CeCsTe₃Zn (space group Cmcm, #63) was studied in r2SCAN+rVV10 (remark: the magnetic order is undecided), where its net magnetization equals 0.00 μB per atom.
Cu₂KS₄V (space group Ama2, #40) was studied in HSE06, where its net magnetization equals 0.00 μB per atom.
Bi₈O₃₂PSb₇ (space group P1̄, #2) was studied in r2SCAN, where its net magnetization equals 0.00 μB per atom.
AlHf₃N₄ (space group Pm3̄m, #221) was studied in r2SCAN+rVV10, where its net magnetization equals 0.00 μB per atom.